Relaxed structures from a DFT study of Cu on Zn's site at the Zn core of the 30° Shockley partial in ZnSe (F-43m)

They can include metastable forms and reference structures, such as a clean host or a free molecule. Learned potentials proposed many of the starting structures, and made any amorphous part.

The defect in the dipole's cell (CuSe288Zn287, net moment 1 μB), relaxed in r2SCAN:
576
Lattice="21.4935 -19.6491 0.9503 20.2659 19.6491 -1.1305 0 0 16.0278" pbc="T T T"
Se 11.009 9.379 -0.537
Zn 27.234 10.251 -0.52
Se 27.236 12.685 -0.484
Se 15.692 6.115 -0.378
Zn 24.972 6.969 -0.385
Se 17.989 9.385 -0.377
Se 24.934 9.416 -0.435
Zn 13.333 10.182 -0.437
Zn 20.307 10.205 -0.374
Se 13.357 12.658 -0.434
Se 20.315 12.662 -0.353
Zn 15.687 13.461 -0.362
Zn 22.632 13.495 -0.386
Se 22.668 6.129 -0.349
Zn 18.009 6.925 -0.342
Se 22.668 15.947 -0.314
Zn 18.075 16.758 -0.268
Se 20.446 2.859 -0.241
Zn 22.754 3.677 -0.22
Se 25.25 -0.412 -0.061
Zn 20.612 0.415 -0.082
Zn 27.489 0.512 -0.096
Zn 13.707 0.401 -0.049
Se 16.161 -3.69 0.14
Zn 18.451 -2.862 0.08
Zn 25.428 -2.861 0.123
Se 27.865 -6.948 0.248
Se 30.204 -3.628 0.231
Se 13.918 -6.969 0.328
Zn 30.186 -6.128 0.324
Zn 11.546 -2.876 0.286
Zn 9.288 -6.163 0.536
Se 9.275 -3.741 0.603
Zn 32.552 -2.911 0.575
Se 37.232 -3.721 0.662
Zn 4.723 -2.857 0.753
Se 39.692 -0.428 0.809
Se 4.821 -0.403 0.881
Se 32.764 -0.417 0.855
Zn 37.413 0.415 0.857
Zn 9.398 0.309 1.013
Zn 2.547 0.43 0.964
Se 37.583 2.863 1.058
Zn 5.122 3.68 1.198
Zn 33.068 3.791 1.202
Se 33.064 6.207 1.268
Zn 30.731 0.673 1.405
Se 9.817 2.771 1.363
Se 30.748 3.035 1.448
Zn 7.518 6.902 1.4
Se 12.166 6.049 1.535
Zn 28.36 7.008 1.451
Se 28.404 9.444 1.466
Zn 26.083 13.5 1.534
Zn 12.179 3.547 1.585
Se 26.116 6.113 1.575
Zn 14.484 6.886 1.613
Se 14.494 9.362 1.573
Se 21.467 9.393 1.626
Zn 16.816 10.181 1.624
Zn 23.778 10.222 1.58
Se 16.84 12.648 1.641
Se 23.772 12.669 1.608
Se 16.955 2.851 1.724
Zn 19.259 3.667 1.748
Cu 26.182 3.718 1.663
Se 19.188 6.121 1.666
Zn 21.501 6.938 1.654
Zn 19.163 13.473 1.656
Se 19.212 15.933 1.727
Zn 21.538 16.775 1.703
Se 23.941 2.888 1.764
Se 21.791 -0.411 1.932
Se 28.702 -0.407 1.938
Zn 17.149 0.404 1.912
Zn 24.07 0.469 1.92
Se 14.875 -0.427 1.96
Se 24.255 -16.766 2.109
Zn 19.64 -15.945 2.134
Se 19.631 -3.678 2.091
Se 26.639 -3.674 2.145
Zn 14.975 -2.873 2.134
Zn 21.933 -2.857 2.082
Se 19.702 -13.494 2.208
Se 26.661 -13.503 2.227
Zn 22.025 -12.671 2.189
Se 22.042 -10.214 2.21
Zn 17.413 -9.39 2.247
Zn 24.364 -9.405 2.226
Se 17.385 -6.946 2.225
Se 24.355 -6.943 2.19
Zn 19.691 -6.127 2.176
Zn 26.675 -6.143 2.235
Zn 28.959 -2.879 2.188
Zn 15.116 -12.645 2.291
Se 29.019 -10.26 2.317
Se 15.103 -10.212 2.326
Se 31.354 -6.954 2.348
Zn 12.746 -6.145 2.333
Se 12.702 -3.72 2.284
Zn 31.339 -9.442 2.401
Zn 10.45 -9.401 2.477
Se 10.444 -6.973 2.524
Zn 33.689 -6.18 2.514
Se 33.734 -3.699 2.58
Zn 8.135 -2.858 2.618
Se 5.828 -3.714 2.739
Zn 36.087 -2.903 2.668
Se 36.234 -0.436 2.846
Zn 40.859 0.419 2.822
Se 8.232 -0.485 2.918
Zn 6.013 0.383 2.904
Zn 33.986 0.462 2.879
Se 1.383 -0.414 2.954
Zn 36.472 3.715 3.073
Se 6.269 2.844 3.204
Se 34.15 2.887 3.182
Zn 31.889 7.012 3.286
Zn 8.668 3.515 3.385
Se 8.674 6.036 3.407
Se 29.576 6.223 3.436
Zn 29.503 3.809 3.461
Zn 10.991 6.88 3.516
Se 11.005 9.369 3.467
Zn 27.233 10.247 3.478
Se 27.234 12.681 3.522
Se 13.431 2.805 3.629
Se 27.305 2.872 3.641
Se 15.688 6.106 3.626
Zn 24.974 6.954 3.552
Se 17.988 9.382 3.629
Se 24.935 9.406 3.576
Zn 13.329 10.178 3.567
Zn 20.305 10.204 3.63
Se 13.355 12.655 3.571
Zn 15.686 13.46 3.643
Zn 22.631 13.493 3.622
Zn 15.733 3.642 3.702
Zn 22.735 3.675 3.718
Se 22.666 6.13 3.661
Zn 18.005 6.921 3.66
Se 20.314 12.661 3.654
Se 22.666 15.945 3.695
Zn 18.075 16.758 3.738
Se 20.435 2.856 3.769
Se 11.426 -0.518 3.889
Se 18.322 -0.417 3.932
Se 25.249 -0.423 3.936
Zn 20.609 0.412 3.916
Zn 27.495 0.488 3.929
Zn 13.647 0.341 3.951
Se 20.772 -16.776 4.129
Zn 23.106 -15.946 4.114
Se 16.154 -3.688 4.145
Se 23.119 -3.682 4.098
Zn 18.446 -2.864 4.085
Zn 25.427 -2.871 4.126
Se 23.172 -13.488 4.19
Zn 18.562 -12.665 4.219
Zn 25.504 -12.681 4.223
Se 18.567 -10.217 4.245
Se 25.529 -10.215 4.236
Zn 20.882 -9.399 4.214
Se 20.862 -6.946 4.183
Zn 16.211 -6.129 4.229
Zn 23.174 -6.137 4.185
Se 30.203 -3.627 4.237
Se 16.245 -13.492 4.282
Zn 13.935 -9.398 4.337
Zn 27.859 -9.419 4.301
Se 13.913 -6.965 4.33
Se 27.864 -6.941 4.254
Zn 30.186 -6.126 4.331
Zn 11.557 -2.865 4.323
Se 11.623 -10.209 4.463
Zn 9.281 -6.15 4.546
Se 9.267 -3.733 4.608
Zn 32.552 -2.912 4.582
Se 37.232 -3.722 4.667
Zn 4.721 -2.861 4.764
Se 39.693 -0.428 4.815
Se 4.81 -0.407 4.899
Se 32.767 -0.418 4.862
Zn 37.413 0.415 4.863
Zn 2.54 0.43 4.97
Se 37.584 2.863 5.064
Zn 5.11 3.684 5.192
Zn 33.07 3.792 5.205
Se 33.06 6.208 5.272
Zn 30.737 0.673 5.415
Se 9.903 2.774 5.443
Se 30.747 3.035 5.448
Zn 7.511 6.916 5.375
Se 12.186 6.094 5.541
Zn 28.4 7.015 5.451
Se 28.403 9.444 5.471
Zn 26.09 13.507 5.539
Zn 12.212 3.618 5.588
Zn 26.177 3.702 5.631
Se 26.125 6.147 5.582
Zn 14.506 6.906 5.617
Se 14.501 9.377 5.579
Se 21.466 9.396 5.634
Zn 16.822 10.189 5.629
Zn 23.777 10.224 5.582
Se 16.841 12.653 5.647
Se 23.777 12.673 5.616
Se 16.948 2.852 5.729
Se 19.184 6.124 5.674
Zn 21.495 6.942 5.654
Zn 19.165 13.476 5.662
Se 19.212 15.935 5.733
Zn 21.537 16.776 5.71
Zn 10.292 0.303 5.801
Se 23.898 2.859 5.753
Zn 19.251 3.67 5.754
Se 21.784 -0.418 5.938
Zn 17.144 0.404 5.918
Zn 24.068 0.421 5.915
Se 14.869 -0.429 5.967
Se 28.714 -0.418 5.955
Se 24.248 -16.766 6.115
Zn 19.641 -15.945 6.141
Se 19.627 -3.682 6.097
Zn 14.983 -2.87 6.149
Zn 21.929 -2.866 6.086
Se 19.702 -13.494 6.215
Se 26.657 -13.499 6.227
Zn 22.026 -12.672 6.198
Se 22.042 -10.215 6.217
Zn 24.364 -9.407 6.235
Se 17.382 -6.948 6.23
Se 24.355 -6.945 6.198
Zn 19.688 -6.13 6.182
Zn 26.675 -6.147 6.245
Se 26.64 -3.676 6.153
Zn 28.963 -2.894 6.201
Zn 15.114 -12.644 6.295
Se 29.017 -10.252 6.314
Se 15.1 -10.211 6.331
Zn 17.411 -9.391 6.252
Zn 12.749 -6.16 6.346
Se 12.714 -3.735 6.3
Zn 31.341 -9.445 6.406
Se 31.354 -6.956 6.354
Zn 10.452 -9.404 6.481
Se 10.445 -6.978 6.525
Zn 33.689 -6.182 6.52
Se 33.735 -3.701 6.586
Zn 8.159 -2.866 6.643
Se 5.842 -3.703 6.747
Zn 36.088 -2.904 6.675
Zn 40.858 0.419 6.83
Se 8.212 -0.439 6.873
Se 36.236 -0.436 6.853
Zn 5.977 0.451 6.898
Zn 33.989 0.461 6.885
Se 1.382 -0.413 6.964
Zn 36.473 3.715 7.079
Se 6.277 2.888 7.2
Se 34.15 2.887 7.186
Zn 31.901 7.018 7.295
Zn 8.671 3.637 7.369
Se 8.666 6.111 7.401
Se 29.585 6.23 7.449
Zn 29.548 3.82 7.468
Zn 11.003 6.892 7.53
Se 11.008 9.379 7.477
Zn 27.237 10.249 7.487
Se 27.235 12.682 7.529
Se 13.447 2.835 7.636
Se 15.691 6.115 7.637
Zn 24.962 6.962 7.587
Se 17.988 9.386 7.637
Se 24.937 9.407 7.581
Zn 13.332 10.182 7.576
Zn 20.305 10.207 7.638
Se 13.356 12.658 7.579
Zn 22.632 13.495 7.628
Se 27.33 2.887 7.676
Zn 15.755 3.656 7.716
Zn 22.731 3.683 7.745
Se 22.664 6.131 7.665
Zn 18.007 6.927 7.67
Se 20.314 12.663 7.661
Zn 15.687 13.461 7.651
Se 22.668 15.947 7.7
Zn 18.076 16.758 7.746
Se 20.438 2.855 7.771
Se 18.323 -0.417 7.937
Se 25.245 -0.423 7.945
Zn 20.61 0.409 7.925
Zn 27.491 0.468 7.923
Se 11.461 -0.466 7.958
Zn 13.707 0.401 7.965
Se 20.772 -16.776 8.136
Zn 23.107 -15.946 8.125
Se 23.118 -3.681 8.105
Zn 18.45 -2.864 8.093
Zn 25.428 -2.876 8.133
Se 23.175 -13.489 8.198
Zn 18.561 -12.665 8.225
Zn 25.51 -12.686 8.233
Se 25.53 -10.219 8.244
Zn 20.881 -9.399 8.22
Se 20.861 -6.946 8.19
Zn 16.214 -6.133 8.236
Zn 23.173 -6.137 8.192
Se 16.16 -3.691 8.154
Se 30.206 -3.632 8.248
Se 16.243 -13.492 8.287
Se 18.566 -10.217 8.251
Zn 13.938 -9.401 8.346
Zn 27.863 -9.431 8.313
Se 13.917 -6.969 8.342
Se 27.865 -6.949 8.263
Zn 30.187 -6.132 8.339
Zn 11.546 -2.876 8.299
Se 11.623 -10.205 8.471
Zn 9.289 -6.164 8.548
Se 9.275 -3.742 8.616
Zn 32.555 -2.915 8.589
Se 37.233 -3.721 8.675
Zn 4.724 -2.857 8.767
Se 39.693 -0.428 8.823
Se 4.822 -0.404 8.896
Se 32.77 -0.42 8.869
Zn 37.413 0.415 8.87
Zn 9.396 0.308 9.024
Zn 2.548 0.43 8.978
Se 37.583 2.863 9.07
Zn 5.122 3.68 9.212
Zn 33.078 3.792 9.213
Se 33.064 6.208 9.281
Zn 30.739 0.669 9.416
Se 9.817 2.77 9.377
Zn 7.518 6.902 9.414
Se 30.753 3.032 9.459
Se 12.166 6.049 9.549
Zn 28.408 7.022 9.468
Se 28.406 9.449 9.48
Zn 26.084 13.498 9.547
Zn 12.179 3.546 9.599
Se 26.128 6.156 9.598
Zn 14.483 6.887 9.627
Se 14.493 9.363 9.587
Se 21.466 9.393 9.64
Zn 16.815 10.182 9.638
Zn 23.776 10.22 9.592
Se 23.773 12.666 9.622
Se 16.957 2.852 9.74
Zn 26.164 3.72 9.676
Se 19.187 6.122 9.68
Zn 21.495 6.942 9.668
Se 16.839 12.648 9.655
Zn 19.162 13.474 9.669
Se 19.212 15.933 9.741
Zn 21.538 16.775 9.717
Se 23.897 2.858 9.765
Zn 19.259 3.669 9.764
Se 21.784 -0.418 9.947
Zn 17.15 0.403 9.926
Zn 24.067 0.417 9.933
Se 14.876 -0.427 9.973
Se 28.708 -0.41 9.954
Se 24.255 -16.766 10.123
Zn 19.64 -15.945 10.147
Se 19.628 -3.681 10.106
Zn 14.975 -2.872 10.148
Zn 21.93 -2.867 10.096
Se 19.701 -13.494 10.221
Se 26.661 -13.503 10.241
Zn 22.025 -12.671 10.203
Se 22.042 -10.214 10.224
Zn 24.364 -9.406 10.24
Se 17.383 -6.947 10.239
Se 24.355 -6.943 10.204
Zn 19.689 -6.13 10.19
Zn 26.675 -6.146 10.25
Se 26.639 -3.674 10.16
Zn 28.962 -2.892 10.206
Zn 15.118 -12.645 10.304
Se 29.019 -10.26 10.331
Se 15.103 -10.212 10.34
Zn 17.413 -9.39 10.261
Zn 12.747 -6.143 10.347
Se 12.702 -3.719 10.298
Zn 31.339 -9.444 10.416
Se 31.354 -6.956 10.363
Zn 10.455 -9.397 10.492
Se 10.444 -6.971 10.538
Zn 33.69 -6.182 10.528
Se 33.736 -3.701 10.594
Zn 8.136 -2.86 10.632
Zn 36.089 -2.904 10.682
Se 5.828 -3.715 10.753
Zn 40.859 0.419 10.836
Se 8.235 -0.487 10.933
Se 36.238 -0.437 10.86
Zn 6.015 0.383 10.918
Zn 33.991 0.461 10.895
Se 1.383 -0.414 10.968
Zn 36.477 3.715 11.086
Se 6.269 2.843 11.217
Se 34.155 2.887 11.193
Zn 31.904 7.018 11.304
Zn 8.668 3.514 11.398
Se 8.674 6.036 11.421
Zn 29.551 3.821 11.482
Se 29.587 6.231 11.46
Zn 10.991 6.88 11.53
Se 11.004 9.368 11.481
Zn 27.237 10.248 11.5
Se 27.234 12.68 11.537
Se 13.432 2.806 11.643
Se 15.688 6.106 11.64
Zn 24.962 6.965 11.615
Se 17.987 9.382 11.643
Se 24.936 9.408 11.59
Zn 13.329 10.178 11.581
Zn 20.303 10.204 11.646
Se 13.355 12.654 11.586
Zn 22.63 13.494 11.634
Se 27.333 2.89 11.686
Zn 15.735 3.642 11.717
Se 22.664 6.13 11.674
Zn 18.003 6.922 11.676
Se 20.313 12.661 11.667
Zn 15.686 13.46 11.658
Se 22.666 15.945 11.708
Se 20.442 2.855 11.781
Zn 22.736 3.683 11.771
Zn 18.075 16.758 11.752
Se 11.426 -0.518 11.908
Se 18.323 -0.416 11.946
Zn 20.61 0.41 11.938
Zn 27.493 0.47 11.935
Se 25.247 -0.421 11.956
Zn 13.648 0.342 11.964
Se 20.771 -16.776 12.142
Zn 23.105 -15.946 12.128
Se 23.12 -3.681 12.114
Zn 18.447 -2.863 12.1
Zn 25.429 -2.875 12.144
Se 23.172 -13.488 12.204
Zn 18.563 -12.665 12.233
Zn 25.504 -12.681 12.237
Se 25.528 -10.215 12.25
Zn 20.882 -9.398 12.228
Se 20.862 -6.946 12.197
Zn 16.212 -6.128 12.243
Zn 23.175 -6.137 12.2
Se 16.155 -3.686 12.159
Se 16.246 -13.492 12.296
Se 18.567 -10.217 12.259
Zn 27.858 -9.419 12.316
Se 13.914 -6.963 12.344
Se 27.864 -6.94 12.269
Zn 30.187 -6.128 12.346
Se 30.206 -3.629 12.253
Zn 11.557 -2.866 12.338
Zn 13.939 -9.395 12.352
Se 11.626 -10.205 12.478
Zn 9.282 -6.151 12.561
Se 9.267 -3.735 12.623
Zn 32.555 -2.913 12.596
Se 37.232 -3.722 12.682
Zn 4.722 -2.861 12.778
Se 39.694 -0.428 12.829
Se 4.811 -0.408 12.912
Se 32.772 -0.42 12.876
Zn 37.414 0.415 12.878
Zn 2.541 0.43 12.984
Se 37.584 2.863 13.079
Zn 5.109 3.684 13.206
Zn 33.082 3.792 13.219
Se 33.065 6.209 13.29
Zn 30.739 0.668 13.419
Zn 7.511 6.916 13.388
Se 9.903 2.775 13.457
Se 30.763 3.031 13.461
Zn 28.404 7.017 13.485
Se 28.405 9.446 13.49
Zn 12.212 3.618 13.602
Se 12.186 6.094 13.555
Se 26.127 6.153 13.612
Zn 14.506 6.906 13.632
Se 14.501 9.377 13.594
Se 21.466 9.394 13.646
Zn 16.822 10.188 13.644
Zn 23.775 10.227 13.601
Se 23.776 12.675 13.628
Zn 26.09 13.507 13.554
Se 16.953 2.852 13.743
Zn 26.186 3.71 13.723
Se 19.185 6.122 13.686
Zn 21.496 6.94 13.681
Se 16.841 12.653 13.661
Zn 19.165 13.475 13.676
Se 19.211 15.934 13.747
Zn 21.537 16.776 13.724
Zn 10.291 0.306 13.818
Se 23.906 2.863 13.781
Zn 19.258 3.669 13.774
Zn 17.145 0.405 13.934
Zn 24.07 0.426 13.949
Se 14.869 -0.428 13.981
Se 21.787 -0.416 13.955
Se 28.71 -0.41 13.959
Se 24.248 -16.766 14.129
Se 19.629 -3.68 14.112
Zn 21.93 -2.864 14.104
Zn 19.641 -15.945 14.155
Se 19.703 -13.494 14.229
Se 26.657 -13.499 14.241
Zn 22.026 -12.671 14.212
Se 22.043 -10.214 14.232
Zn 24.365 -9.406 14.25
Se 17.384 -6.947 14.244
Se 24.356 -6.943 14.213
Zn 19.69 -6.129 14.197
Se 26.639 -3.672 14.17
Zn 14.984 -2.869 14.163
Zn 28.961 -2.887 14.211
Zn 15.118 -12.643 14.311
Se 29.017 -10.252 14.328
Se 15.103 -10.21 14.345
Zn 17.413 -9.39 14.267
Zn 26.675 -6.144 14.261
Se 12.715 -3.734 14.315
Zn 31.341 -9.445 14.42
Se 31.354 -6.956 14.369
Zn 12.751 -6.159 14.361
Zn 10.454 -9.403 14.499
Se 10.446 -6.977 14.541
Zn 33.689 -6.182 14.535
Se 33.735 -3.701 14.602
Zn 8.159 -2.867 14.657
Zn 36.088 -2.904 14.69
Se 5.842 -3.702 14.761
Zn 40.858 0.419 14.845
Se 8.212 -0.44 14.887
Se 36.236 -0.436 14.867
Zn 5.977 0.451 14.912
Zn 33.989 0.462 14.904
Se 1.382 -0.413 14.977
Zn 36.473 3.716 15.095
Se 6.277 2.887 15.214
Se 34.151 2.888 15.204
Zn 31.897 7.017 15.313
Zn 8.671 3.638 15.383
Se 8.666 6.111 15.414
Zn 29.534 3.811 15.478
Se 29.587 6.226 15.471
Zn 11.003 6.893 15.544
Se 13.448 2.836 15.649
Se 27.333 2.91 15.721
Zn 15.756 3.655 15.73
Se 11.461 -0.465 15.973
Se 18.324 -0.415 15.951
Zn 23.107 -15.946 16.139
Se 23.121 -3.677 16.12
Se 20.772 -16.776 16.151
Se 23.175 -13.489 16.212
Zn 18.562 -12.664 16.24
Zn 25.51 -12.686 16.247
Zn 20.882 -9.397 16.235
Se 20.862 -6.944 16.204
Zn 23.175 -6.133 16.207
Se 16.245 -13.491 16.303
Se 18.567 -10.216 16.266
Se 25.531 -10.219 16.258
Zn 27.863 -9.43 16.327
Zn 16.215 -6.132 16.25
Zn 13.939 -9.4 16.361
Se 11.625 -10.205 16.487
